crystal, theory, remark, "log10 rate constant (cm3 molecule-1 s-1, 100 °C, high-P limit)", "log10 rate constant (cm3 molecule-1 s-1, 200 °C, high-P limit)", "log10 rate constant (cm3 molecule-1 s-1, 300 °C, high-P limit)", "log10 rate constant (cm3 molecule-1 s-1, 400 °C, high-P limit)"
"OsO₄ + H₂ → OsO₂(OH)₂ (addition, gas phase)", transition-state theory with Eckart tunneling on ωB97M-V//ωB97X-D3(BJ), not checked against measurements; may be far slower at low pressure, -25.8, -22.9, -21.0, -19.6